DFT results

1. Ca2 Ni1 Sn3 (space group Cm): DFT (r2SCAN) minimum Ni–Sn interatomic distance 2.52 Å, minimum Ca–Ni interatomic distance 3.14 Å, minimum Ca–Sn interatomic distance 3.21 Å
2. Ir5 Ti3 (space group Cmmm): DFT (r2SCAN) minimum Ti–Ir interatomic distance 2.56 Å
3. Ac2 Ag1 Ir1 O8 (space group P1̄): DFT (r2SCAN) minimum Ir–O interatomic distance 1.85 Å, minimum Ag–O interatomic distance 2.00 Å, minimum Ac–O interatomic distance 2.50 Å
4. KPH2S4 (space group I222): DFT (r2SCAN) minimum H–S interatomic distance 1.67 Å, minimum P–S interatomic distance 2.06 Å, minimum K–S interatomic distance 3.30 Å
5. Ba5 I4 Zn1 (space group I4/m): r2SCAN+rVV10 minimum Ba–Zn interatomic distance 3.28 Å, minimum Ba–I interatomic distance 3.49 Å
6. CsCl-type YbPd: DFT (r2SCAN) minimum Yb–Pd interatomic distance 3.00 Å
7. Pd4CuAg (space group P4/mmm): DFT (r2SCAN) minimum Pd–Cu interatomic distance 2.61 Å, smallest silver–silver separation d_min 2.77 Å, smallest palladium–palladium separation d_min 2.77 Å
8. Cu9 H2 O20 P4 (space group P1̄): DFT (r2SCAN) minimum H–O interatomic distance 0.99 Å, minimum P–O interatomic distance 1.53 Å, minimum Cu–O interatomic distance 1.91 Å
9. Sm3ONSe2 (space group C2/m): DFT (r2SCAN) minimum Sm–N interatomic distance 2.22 Å, minimum Sm–O interatomic distance 2.33 Å, minimum Sm–Se interatomic distance 2.90 Å
10. Ni2 Yb1 Zn3 (space group P6/mmm): DFT (r2SCAN) minimum Ni–Zn interatomic distance 2.47 Å, minimum Yb–Ni interatomic distance 2.97 Å
11. Cu4 Pd5 Pt1 (space group P4/mmm): DFT (r2SCAN) minimum Pd–Cu interatomic distance 2.61 Å, smallest platinum–platinum separation d_min 2.76 Å
12. Ti2NiGa3 (space group Pmm2): DFT (r2SCAN) minimum Ni–Ga interatomic distance 2.33 Å, smallest gallium–gallium separation d_min 2.46 Å, minimum Ti–Ga interatomic distance 2.72 Å, minimum Ti–Ni interatomic distance 2.76 Å
13. Se5 Y6 (space group C2/m): r2SCAN+rVV10 minimum Y–Se interatomic distance 2.84 Å
14. C₉H₂₁Cl₂N₃OPt (space group P1̄): r2SCAN+rVV10 minimum N–H interatomic distance 1.02 Å, minimum H–C interatomic distance 1.09 Å, minimum C–O interatomic distance 1.24 Å, minimum N–C interatomic distance 1.34 Å, minimum N–Pt interatomic distance 2.04 Å, minimum Pt–Cl interatomic distance 2.33 Å
15. La2 Ni1 Pt1 (space group P2₁/m): DFT (r2SCAN) minimum Ni–Pt interatomic distance 2.86 Å, minimum La–Ni interatomic distance 3.00 Å
16. ZrAgAl (space group Imma): DFT (r2SCAN) minimum Ag–Al interatomic distance 2.68 Å, minimum Zr–Al interatomic distance 3.08 Å